Calculations on an In atom (bonded to 5 O; to 6 O without the defect; 2.45 Å from the defect) at an O vacancy holding one H (charge -1; as H on metal; the missing O was bonded to 3 In and 1 Zn; nearest metals In at 2.1 Å, Zn at 2.3 Å, In at 2.4 Å, In at 2.4 Å and In at 3.1 Å) in In-Ga-Zn oxide (amorphous, 1:3:6 metal atomic ratio) with LAK on r²SCAN geometries (remark: such values missed their lab check, which had only other elements; a learned potential made the glass; it may ionize in a larger cell; metals trap two of the electrons, and in HSE06 such forms are almost never as stable as charge +1) yield a quadrupole coupling C_Q of ¹¹⁵In of -166 MHz.

With harmonic transition-state theory on rev-vdW-DF2, we obtain for the reaction Al(CH3)2Cl* → Al(CH3)2* + Cl* on Al-terminated Al3Ti(110) precovered with 15.0 F per nm² (1.4 nm² cell) (remark: this method missed its lab check on clean surfaces' barriers; the layer has a lower arrangement that the search missed; the surface itself rearranges; the layer rearranges into a higher form than its reference, and a lower one may exist; may include a further rebuilding of the surface; any barrier to entering the layer is left out; only an estimate, as no saddle converged; may be too fast, as any rise to the separated fragments isn't counted) a log10 of the reaction probability per collision from the gas (300 °C, if the layer doesn't block it) of 0.0.

Calculations on nitrogen on the oxygen site near the interface of a-SiO₂ on a-InGaZnO₄ (3.0 Å from interface 1 on the amorphous InGaZnO₄ side) with HISS (remark: one site in one model; a metastable level in HSE06; the glass itself may hold the carrier; includes a wider rearrangement of the stack; its depth differs with its charge; the same calculation in HSE06 missed its lab check) yield a transition level above valence band of amorphous InGaZnO4 (+1/0) of 3.03 eV.

Calculations on the reaction SiH2Cl* + H* → SiH2* + HCl(g) (elimination from an adsorbed fragment; the group's Cl leaves with the other site's H, and its Si atom bonds to that site) at the two atoms of one dimer (Si-SiH2Cl and Si-H) on otherwise H-passivated 3C-SiC(001)-2×1 (surface cell area 1.52 nm²) with HSE06-D3(BJ)//r²SCAN+rVV10 (remark: not checked against measurements; other bonds change too) yield a reaction energy (to the separated products) of 2.85 eV, a reaction energy (to the adsorbed products, before desorption) of 2.57 eV and a desorption energy of the gaseous product of 0.28 eV.